compound, symmetry, theory, result
rhombohedral Pt8Cu3Ag5, "R-3m, No. 166", r2SCAN+rVV10, V/N 14.9 Å3/atom
LiCdAlF6, P-6c2, "r2SCAN+U, scaled to measurement", E_em(Mn²⁺) from r²SCAN+U 2.40 eV
cubic Ta3AgAl2C(111), "Fd-3m, No. 227", r²SCAN, γ_surf 2.22 J m-2
monoclinic Pb3Bi24HfTe12Se12S4, "Cm, No. 8", r²SCAN, formation energy per atom -0.36 eV/atom
cubic BaPb26Se27(110), "Fm-3m, No. 225", r²SCAN, γ_surf 0.31 J m-2
full-Heusler Rh2TiSn(331), -, r²SCAN, γ_surf 1.36 J m-2
monoclinic LiCa3Fe12Ti16O48, "Cm, No. 8", r2SCAN+U, total magnetic moment per atom 0.19 Bohr magnetons per atom
rhombohedral CsZr4N5, "R3m, No. 160", r2SCAN+rVV10, D_calc 6.72 g/cm^3; ΔE vs. competing phases 15 meV per atom; atomization energy per atom 6.57 eV/atom; total density of states (TDOS) at E_F 0.06 per eV per atom